Computed values

We ran GGA-PBEsol on the point defect O_i× in calcium fluoride (CaF2) (Fm-3m, #225) (48-atom supercell) and found that its net spin moment of the cell is 2 μB and its largest spin moment on one atom is 1.438 μB.

We ran SevenNet-0 (machine-learned potential) on ordered InGa0.5Al0.5O3 (R3, #146) and found that its energy of formation is -1.97 eV per atom.

When ordered Hf0.4Zr0.4Ti0.2N (R-3m, #166) is calculated with GGA-PBE, the density of states within about 0.4 eV of the Fermi level is 0.339 states/eV per atom.

We ran GGA-PBEsol on ordered Sn0.5Ge0.5O2(001) surface (I4_1/a, #88) (film 8.0 angstroms in thickness) and found that its ionization potential is 7.87 eV.

When the (100) surface of LaSi2NbO8 (I-4m2) (10.3 Å film) is calculated with GGA-PBE, the electron affinity is 4.59 eV.

When a (100) film of manganese phosphide (MnP) (thickness t ≈ 8 Å) is calculated with LDA (VWN), the density of states within about 0.2 eV of the Fermi level is 0.872 states/eV per atom, the spin polarisation near the Fermi level is -10.31 % and the largest spin moment on one atom is 2.266 μB.

We ran SCAN on the point defect H_i× in ordered Sn0.125Si0.875C (Pm, #6) (32-atom simulation cell, with respect to the elemental phases) (remark: doubtful: it includes the strain energy of another functional's geometry) and found that its defect formation energy is 2.93 eV.

We ran HSE on ordered Sn0.125Si0.875 (R3, #146) and found that its calculated band gap is 0.00 eV.